Simulation summary

| Formula | Symmetry | System | Method | Net spin on all the Al atoms [electrons] | Net spin on all the Cu atoms [electrons] | Net spin on all the O atoms [electrons] | Net spin on all the Zn atoms [electrons] |
|---|---|---|---|---|---|---|---|
| alpha-alumina | R3̄c, No. 167 | (Zn_Al + Cuᵢ) complex, q = +1, S = 1/2, approximately C1 symmetry | PBEsol on HSE06 geometries | 0.01 | 0.56 | 0.43 | 0.00 |